Calculations on orthorhombic Sr4Cu3Ag (space group Pmm2, orthorhombic) with DFT (r2SCAN) yield a second-order elastic constant C44 of 20.2 GPa, a second-order elastic constant C55 of 19.7 GPa and a second-order elastic constant C66 of 16.4 GPa.

With r²SCAN+rVV10, we obtain for orthorhombic CaLaAuTe3 (space group Cmcm, orthorhombic) a second-order elastic constant C11 of 85.4 GPa, a second-order elastic constant C12 of 30.0 GPa, a second-order elastic constant C13 of 18.5 GPa, a second-order elastic constant C22 of 65.0 GPa, a second-order elastic constant C23 of 32.0 GPa and a second-order elastic constant C33 of 67.4 GPa.

With DFT (r2SCAN), we obtain for orthorhombic W2IrPt (space group Pmm2, orthorhombic) a second-order elastic constant C44 of 187 GPa, a second-order elastic constant C55 of 161 GPa and a second-order elastic constant C66 of 174 GPa.

With DFT (r2SCAN), we obtain for Sc2ZrTiP4 (space group P2/m) a second-order elastic constant C46 of 29.1 GPa.

With r²SCAN+rVV10, we obtain for monoclinic C10H8MnO6 (space group C2/c, monoclinic) a second-order elastic constant C11 of 59.7 GPa, a second-order elastic constant C12 of 23.2 GPa, a second-order elastic constant C13 of 12.7 GPa, a second-order elastic constant C22 of 19.8 GPa, a second-order elastic constant C23 of 9.3 GPa and a second-order elastic constant C33 of 11.4 GPa.

Calculations on CH5FO4PSc (space group P212121) with r²SCAN+rVV10 yield a second-order elastic constant C11 of 74.4 GPa, a second-order elastic constant C12 of -1.3 GPa, a second-order elastic constant C13 of -16.1 GPa, a second-order elastic constant C22 of 61.1 GPa, a second-order elastic constant C23 of 31.6 GPa and a second-order elastic constant C33 of 56.9 GPa.

Calculations on orthorhombic Y2PdCuAl4 (space group Amm2, orthorhombic) with DFT (r2SCAN) yield a second-order elastic constant C44 of 58.5 GPa, a second-order elastic constant C55 of 61.3 GPa and a second-order elastic constant C66 of 102 GPa.

Calculations on GaV2O5 (space group P-1) with r²SCAN+U yield a second-order elastic constant C45 of -1.3 GPa, a second-order elastic constant C46 of -0.1 GPa and a second-order elastic constant C56 of 16.2 GPa.

Calculations on rhombohedral Sc4NiZn2Ga (space group R-3m, rhombohedral) with DFT (r2SCAN) yield a second-order elastic constant C11 of 164 GPa, a second-order elastic constant C12 of 62.8 GPa, a second-order elastic constant C13 of 45.9 GPa, a second-order elastic constant C33 of 179 GPa, a second-order elastic constant C44 of 46.6 GPa and a second-order elastic constant C14 of -17.5 GPa.

With DFT (r2SCAN), we obtain for MgSeO3 (space group Pnma) a second-order elastic constant C44 of 68.4 GPa, a second-order elastic constant C55 of 23.4 GPa and a second-order elastic constant C66 of 25.8 GPa.

Calculations on rhombohedral Ta7W (space group R-3m, rhombohedral) with DFT (r2SCAN) yield a second-order elastic constant C11 of 307 GPa, a second-order elastic constant C12 of 170 GPa, a second-order elastic constant C13 of 164 GPa, a second-order elastic constant C33 of 308 GPa, a second-order elastic constant C44 of 66.4 GPa and a second-order elastic constant C14 of -4.6 GPa.

Calculations on monoclinic KAgHfS3 (space group P21/m, monoclinic) with DFT (r2SCAN) yield a second-order elastic constant C11 of 34.1 GPa, a second-order elastic constant C12 of 20.6 GPa, a second-order elastic constant C13 of 30.5 GPa, a second-order elastic constant C22 of 98.6 GPa, a second-order elastic constant C23 of 27.3 GPa and a second-order elastic constant C33 of 73.5 GPa.

Calculations on monoclinic Ba2PtIn3 (space group Cm, monoclinic) with DFT (r2SCAN) yield a second-order elastic constant C11 of 46.9 GPa, a second-order elastic constant C12 of 31.9 GPa, a second-order elastic constant C13 of 23.1 GPa, a second-order elastic constant C22 of 80.3 GPa, a second-order elastic constant C23 of 33.3 GPa and a second-order elastic constant C33 of 69.5 GPa.

Calculations on CsVO(SO4)2 (space group P21/c) with DFT (r2SCAN) yield a second-order elastic constant C46 of 2.0 GPa.

With DFT (r2SCAN), we obtain for orthorhombic TiAlB4 (space group Immm, orthorhombic) a second-order elastic constant C44 of 143 GPa, a second-order elastic constant C55 of 156 GPa and a second-order elastic constant C66 of 240 GPa.

With DFT (r2SCAN), we obtain for La2NiPt4Si3 (space group P-4m2) a second-order elastic constant C11 of 207 GPa, a second-order elastic constant C12 of 101 GPa, a second-order elastic constant C13 of 138 GPa, a second-order elastic constant C33 of 213 GPa, a second-order elastic constant C44 of 54.3 GPa and a second-order elastic constant C66 of 15.1 GPa.

Calculations on Na3Co2SbO6 (space group C2/m) with r²SCAN+U yield a second-order elastic constant C44 of 55.3 GPa, a second-order elastic constant C55 of 57.1 GPa, a second-order elastic constant C66 of 69.9 GPa, a second-order elastic constant C15 of 1.9 GPa, a second-order elastic constant C25 of 1.4 GPa and a second-order elastic constant C35 of 2.2 GPa.

Calculations on monoclinic GdRuO4 (space group C2/c, monoclinic) with DFT (r2SCAN) yield a second-order elastic constant C46 of -10.1 GPa.

Calculations on monoclinic ordered PtTe1.5S0.5 (space group C2/m, monoclinic) with r²SCAN+rVV10 yield a second-order elastic constant C11 of 38.2 GPa, a second-order elastic constant C12 of 26.3 GPa, a second-order elastic constant C13 of 32.9 GPa, a second-order elastic constant C22 of 121 GPa, a second-order elastic constant C23 of 29.6 GPa and a second-order elastic constant C33 of 51.5 GPa.

Calculations on La2MnScS5 (space group Cmc21) with DFT (r2SCAN) yield a second-order elastic constant C44 of 29.9 GPa, a second-order elastic constant C55 of 52.2 GPa and a second-order elastic constant C66 of 40.8 GPa.

With r²SCAN+rVV10, we obtain for monoclinic Y5ZrSb6 (space group C2/m, monoclinic) a second-order elastic constant C46 of 23.1 GPa.

Calculations on Fe2Mo3O12 (space group P-1) with r²SCAN+U yield a second-order elastic constant C44 of 34.5 GPa, a second-order elastic constant C55 of 24.3 GPa, a second-order elastic constant C66 of 25.0 GPa, a second-order elastic constant C14 of -2.2 GPa, a second-order elastic constant C15 of 20.7 GPa and a second-order elastic constant C16 of -7.3 GPa.

With DFT (r2SCAN), we obtain for monoclinic AgMg(SeO3)2 (space group C2/m, monoclinic) a second-order elastic constant C44 of 34.4 GPa, a second-order elastic constant C55 of 15.4 GPa, a second-order elastic constant C66 of 19.3 GPa, a second-order elastic constant C15 of -1.4 GPa, a second-order elastic constant C25 of 6.6 GPa and a second-order elastic constant C35 of 6.7 GPa.

Calculations on monoclinic ScPtGaAl (space group C2/m, monoclinic) with DFT (r2SCAN) yield a second-order elastic constant C11 of 221 GPa, a second-order elastic constant C12 of 84.2 GPa, a second-order elastic constant C13 of 77.0 GPa, a second-order elastic constant C22 of 222 GPa, a second-order elastic constant C23 of 115 GPa and a second-order elastic constant C33 of 161 GPa.

Calculations on orthorhombic Ho3WB7 (space group Cmcm, orthorhombic) with DFT (r2SCAN) yield a second-order elastic constant C44 of 174 GPa, a second-order elastic constant C55 of 201 GPa and a second-order elastic constant C66 of 173 GPa.

With DFT (r2SCAN), we obtain for tetragonal Sc2NiAgC (space group P4/mmm, tetragonal) a second-order elastic constant C11 of 237 GPa, a second-order elastic constant C12 of 39.0 GPa, a second-order elastic constant C13 of 79.2 GPa, a second-order elastic constant C33 of 288 GPa, a second-order elastic constant C44 of 49.9 GPa and a second-order elastic constant C66 of 47.4 GPa.

Calculations on monoclinic MnVTe3 (space group P21/m, monoclinic) with r²SCAN+rVV10 yield a second-order elastic constant C44 of 24.2 GPa, a second-order elastic constant C55 of 29.4 GPa, a second-order elastic constant C66 of 24.6 GPa, a second-order elastic constant C15 of 0.5 GPa, a second-order elastic constant C25 of 4.0 GPa and a second-order elastic constant C35 of 2.2 GPa.

With DFT (r2SCAN), we obtain for orthorhombic Sc2Se (space group Cmcm, orthorhombic) a second-order elastic constant C11 of 137 GPa, a second-order elastic constant C12 of 58.1 GPa, a second-order elastic constant C13 of 22.6 GPa, a second-order elastic constant C22 of 137 GPa, a second-order elastic constant C23 of 38.6 GPa and a second-order elastic constant C33 of 146 GPa.

With r²SCAN+U, we obtain for cubic Ba2MnUO6 (space group Fm-3m, cubic) a second-order elastic constant C11 of 182 GPa, a second-order elastic constant C12 of 82.0 GPa and a second-order elastic constant C44 of 59.2 GPa.

With DFT (r2SCAN), we obtain for Y4CuAl3 (space group P4/mmm) a second-order elastic constant C11 of 104 GPa, a second-order elastic constant C12 of 38.7 GPa, a second-order elastic constant C13 of 58.8 GPa, a second-order elastic constant C33 of 88.4 GPa, a second-order elastic constant C44 of 59.1 GPa and a second-order elastic constant C66 of 58.5 GPa.

With r²SCAN+U, we obtain for rhombohedral SrCr2SnO6 (space group R3, rhombohedral) a second-order elastic constant C11 of 319 GPa, a second-order elastic constant C12 of 136 GPa, a second-order elastic constant C13 of 103 GPa, a second-order elastic constant C33 of 237 GPa, a second-order elastic constant C44 of 91.0 GPa and a second-order elastic constant C14 of -2.4 GPa.

Calculations on cubic BaHfS3 (space group Pm-3m, cubic) with r²SCAN+rVV10 yield a second-order elastic constant C11 of 172 GPa, a second-order elastic constant C12 of 39.8 GPa and a second-order elastic constant C44 of 39.3 GPa.